Formula; Space group; Case; Functional; ΔH_f [eV per atom]
CsPdMoF6; Imma, #74; -; r2SCAN+U; -2.43
Zr4Ta3C5H4; P-3m1, #164; -; DFT-PBE; -0.72
Zr3CuH4; P4/mmm, #123; -; DFT-r2SCAN; -0.49
Lu2Hf2SiS3; P63/mmc; no spin; DFT-PBE; -1.30
LaTa4B4; Immm; -; DFT-PBE; -0.52
Tl2MgZrSe4; I-42m, #121; -; r2SCAN+rVV10; -1.05
Bi2Ge2Se5; P-3m1, #164; -; r2SCAN+D4; -0.30
Sr3Zn5Al; P-62m; -; DFT-r2SCAN; -0.24
BaAg2O2; I41/amd, #141; -; DFT-r2SCAN; -1.28
chromium arsenide (CrAs); P63/mmc, #194; -; DFT-r2SCAN; -0.40
TiV2Al; Fm-3m; -; DFT-PBE; -0.09
MgCo2Ge; Fm-3m, #225; -; DFT-r2SCAN; -0.03